| Compound | System | Method | Remark | Result |
|---|---|---|---|---|
| gas-phase reaction AsPh3 → AsPh2 + Ph | - | a collision-limit estimate on CCSD(T)//PBE0-D3(BJ) | not checked against measurements | log10 of an upper bound on the high-pressure rate constant in s⁻¹ (200 °C) -13.9; log10 of an upper bound on the high-pressure rate constant in s⁻¹ (300 °C) -7.9; log10 of an upper bound on the high-pressure rate constant in s⁻¹ (400 °C) -3.6 |
| MoCl* dissociation to Mo* and Cl* on Mo(110) at a preadsorbed Si coverage of 14.3 nm⁻² | slab area 1.12 × 10⁻¹⁴ cm² per cell | harmonic transition-state theory on rev-vdW-DF2 | this method missed its lab check on clean surfaces' barriers; the surface itself rearranges; the barrier may be too high, as the path starts above the reactants' lowest state | log10 of the forward rate constant in s⁻¹ (200 °C) 5.8; log10 of the forward rate constant in s⁻¹ (300 °C) 6.9; log10 of the forward rate constant in s⁻¹ (400 °C) 7.7; log10 of the backward rate constant in s⁻¹ (300 °C, per site at unit coverages) 8.9 |
| gaseous FeCl(CO)2⁺ | quintet, cation of: dicarbonylchloroiron | ωB97X-D3(BJ) | - | Fe-Cl distance 2.086 Å; Fe-C distance (center to ligand) 2.137 Å; C-Fe-C angle 131 degrees; C-Fe-Cl angle 114 degrees |
| single Rh adatom on Rh(111) at an Cl coverage of 0.25 ML | - | transition-state theory on RPBE | not checked against measurements; a lower route may have been missed; the added element's arrangement is assumed; the prefactor is assumed, and may be tenfold off | rate per path of hopping in the easiest direction (25 °C) 43000 s⁻¹; rate per path of hopping in the easiest direction (100 °C) 2.3e+06 s⁻¹; rate per path of hopping in the easiest direction (250 °C) 2.4e+08 s⁻¹; rate per path of hopping in the easiest direction (400 °C) 3.4e+09 s⁻¹ |
| (-111)-oriented monoclinic HfO2 after surface hydroxylation (2.3 × 10¹⁴ terminal and 2.3 × 10¹⁴ bridging OH groups/cm²) | P atom (bonded to 3 O and C) of intact adsorbed BuPO3H2, at a coverage of 0.76/nm² | r2SCAN on r2SCAN+rVV10 geometries | at best metastable, as a reacted form is lower | Bader charge of P (ground state) 3.52 e; Bader charge of P (with the core hole, counting its charge) 2.83 e; adsorbate's gain of Bader electrons with the core hole (which overstates the charge transfer) 0.16 |
| the gas-phase dissociation ScH⁻ → Sc + H⁻ | - | ωB97M-V//ωB97X-D3(BJ) | not checked against measurements | dissociation energy at 0 K 2.15 eV |
| methylated amorphous SiO2 (a model of SiOCH), with 2.8 Si-CH3 and 1.4 OH per nm² | tricarbonyl(1,3-cyclohexadiene)ruthenium adsorbed on a full inhibitor layer of bis(dimethylamino)dimethylsilane (bound by SiMe2(NMe2)2 + H* → SiC4H12N* + C2H7N; 0.7 per nm²), 1.45 nm² cell, gas at 10 Pa | transition-state theory on HSE06-D3(BJ)//r2SCAN+rVV10 | not checked against measurements; one patch of a glass that a learned potential made; the slab may have a lower form; with estimated vibrations | log10 of the equilibrium fractional coverage by the intact molecule, ignoring reactions (250 °C) -8.3 |
| nitrogen ingress at the (111) face of aluminum | 2.0 × 10¹⁴ N atoms/cm², from the preferred adsorption site to the preferred site up to 2.15 Å below the surface | BEEF-vdW on rescaled rev-vdW-DF2 geometries | a lower route may have been missed | overall barrier (without zero-point energy) 1.21 eV |